DFT results

C₁₃H₁₅N₃O₂S (P1̄); r²SCAN+rVV10 shifted to the HSE06 gap; onset of direct absorption at 1 per μm: 5.29 eV; calculated onset above band gap: 0.04 eV; onset of direct absorption at 10 per μm: 5.30 eV; direct absorption at 589 nm: 0.00 per μm; efficiency of an ideal solar cell 0.5 μm thick by direct absorption: 0.0 %